Within r2SCAN, orthorhombic V13Fe3 in No. 38 is found to have a formation energy from the elements of -0.04 eV/atom. tetragonal Cs2TlI4 in No. 139 was studied in r2SCAN+rVV10, where its formation energy from the elements equals -1.20 eV/atom. orthorhombic CsRuTeO6 in No. 74 was studied in r2SCAN, where its formation energy from the elements equals -1.32 eV/atom. trigonal erbium oxysulfide in No. 164 was studied in r2SCAN, where its formation energy from the elements equals -3.58 eV/atom. MnFe3Co4 in P4/mmm was studied in r2SCAN, where its formation energy from the elements equals -0.23 eV/atom. monoclinic SrY2Te4 in No. 10 was studied in r2SCAN+rVV10, where its formation energy from the elements equals -1.77 eV/atom. orthorhombic NbVMo2 in No. 51 was studied in r2SCAN, where its formation energy from the elements equals -0.10 eV/atom. Within r2SCAN+rVV10, orthorhombic Cs3NdCl6 in No. 57 is found to have a formation energy from the elements of -2.54 eV/atom. Within r2SCAN, rhombohedral Sc8CS4 in No. 166 is found to have a formation energy from the elements of -1.45 eV/atom. Fe2Co3Zn in Cmmm was studied in r2SCAN, where its formation energy from the elements equals -0.11 eV/atom. Al2GeTe in I-42d was studied in r2SCAN+rVV10, where its formation energy from the elements equals -0.25 eV/atom. UPTe in I4/mmm was studied in r2SCAN, where its formation energy from the elements equals -1.02 eV/atom. Within r2SCAN, rhombohedral CaPd2Al in No. 166 is found to have a formation energy from the elements of -0.78 eV/atom. triclinic C16H12N4O2S in No. 2 was studied in r2SCAN+rVV10, where its formation energy from the elements equals 0.06 eV/atom. Within r2SCAN, Sr2ZnAl7 in P-4m2 is found to have a formation energy from the elements of -0.27 eV/atom. orthorhombic Pd5In3 in No. 55 was studied in r2SCAN, where its formation energy from the elements equals -0.58 eV/atom. Within r2SCAN, rhombohedral Cm6ZrO12 in No. 148 is found to have a formation energy from the elements of -3.43 eV/atom. hexagonal LaRh2Zn3 in No. 191 was studied in r2SCAN, where its formation energy from the elements equals -0.57 eV/atom. tetragonal Th3Al2C2 in No. 139 was studied in r2SCAN, where its formation energy from the elements equals -0.45 eV/atom. Within r2SCAN+rVV10, rhombohedral CrSiS3 in No. 148 is found to have a formation energy from the elements of -0.84 eV/atom.